Simulation summary

- trigonal ErHBrCl (P$\bar{3}$m1, trigonal): r2SCAN+rVV10 formation enthalpy -1.94 eV/atom
- tetragonal ordered HgSe$_{0.5}$S$_{0.5}$ (I$\bar{4}$2d, tetragonal): r2SCAN+rVV10 DOS at E$_{F}$ 0.005 per eV per atom
- LiCm2OsO6 (P21/c): r2SCAN energy above the hull (EAH) 0.0 meV per atom, cohesion energy 6.02 eV/atom, theoretical density 10.93 g/cm³, net magnetic moment 11 μB per formula unit, formation energy with SOC -2.578 eV/atom
- monoclinic LaCoGa (P2$_{1}$/c, monoclinic): r2SCAN Bader partial charge averaged over La sites 1.21 e, Bader partial charge averaged over Co sites -0.82 e, Bader partial charge averaged over Ga sites -0.39 e